{"formula": "MgHf3N4", "sg": "No. 221", "case": "start: PBEsol", "xc": "G0W0 from PBEsol", "inelastic lifetime τ of 2 eV electrons from PBEsol-based G0W0 [fs]": 9.1, "electron inelastic mean free path at 2 eV (G0W0 on top of PBEsol) [nm]": 6.7, "inelastic lifetime τ of 2 eV holes from PBEsol-based G0W0 [fs]": 7.7, "hole λ_inel (2 eV, G₀W₀ on PBEsol) [nm]": 5.9, "electron inelastic mean free path at 5 eV (G0W0 on top of PBEsol) [nm]": 1.5}
{"formula": "NaSi3As", "sg": "No. 160", "xc": "HSE06", "calculated band gap [eV]": 0.82}
{"formula": "wurtzite MgTe", "sg": "P63mc", "xc": "a fit to the RPA's screening (on r²SCAN's bands)", "screening parameter [Å⁻¹]": 1.09}
{"formula": "CsCuO", "sg": "No. 164", "xc": "r²SCAN+U", "E_f [eV per atom]": -1.07}
{"formula": "Cu3VTe4", "sg": "I-4c2", "case": "(001) surface", "xc": "r2SCAN", "VBM depth below vacuum [eV]": 4.61}
{"formula": "Zr10Ir9AuGe2Sb8", "sg": "No. 8", "case": "(15-3) slab", "xc": "r²SCAN+rVV10", "remark": "may be polar", "surface energy γ [J m⁻²]": 2.02}
{"formula": "Mg2VO3", "sg": "I4/mmm", "xc": "r2SCAN", "max. atomic moment [μ_B]": 2.12, "magnetic polarization J [T]": 0.00, "energy of the lowest non-ferromagnetic order relative to the ferromagnetic state [meV per magnetic atom]": -253}
{"formula": "Y2MnO5", "sg": "No. 12", "xc": "HSE06", "calculated minimum direct band gap [eV]": 3.35, "calculated band-gap energy (incl. SOC) [eV]": 3.34}
{"formula": "Ag4AsTe4I", "sg": "No. 82", "case": "spin polarisation off", "xc": "r2SCAN", "theoretical density [g/cm³]": 5.99, "crystal binding energy relative to isolated atoms [eV per atom]": 2.54}
{"formula": "Sb2O2BrF", "sg": "No. 2", "xc": "HSE06", "calculated band gap [eV]": 3.57}
{"formula": "SrPtIr2O6", "sg": "Cmmm", "xc": "r2SCAN", "total magnetic moment per atom [μ_B/atom]": 0.00}
{"formula": "SrLaZrTaO4N2", "sg": "No. 4", "xc": "HSE06", "E_f [eV per atom]": -2.72}
{"formula": "Li2MgNbO2F3", "sg": "Imm2", "xc": "r2SCAN", "bulk elastic modulus [GPa]": 105}
{"formula": "AgFeGe2O6", "sg": "C2/c", "case": "temperature: 300", "xc": "HSE06", "proportion of heat-carrying phonon scattering due to 4-phonon interactions at 300 K (Peierls-Boltzmann equation, HSE06 hybrid functional) [%]": 18.2, "phonon mean free path at 50% cumulative lattice thermal conductivity at 300 K (BTE, HSE06) [nm]": 6.8}
{"formula": "CsBaSb", "sg": "No. 129", "case": "(001) slab", "xc": "r2SCAN", "VBM depth below vacuum [eV]": 2.27}
{"formula": "YGaH2", "sg": "No. 63", "xc": "G0W0 from r²SCAN", "excited-electron lifetime at 2 eV from one-shot GW [fs]": 18.1, "electron inelastic mean free path λ at 2 eV in the G0W0 approximation [nm]": 10.2, "electron inelastic mean free path λ at 5 eV in the G0W0 approximation [nm]": 1.4, "hot-hole lifetime at 2 eV (G0W0) [fs]": 11.1, "hole λ_inel (2 eV, G₀W₀) [nm]": 5.6}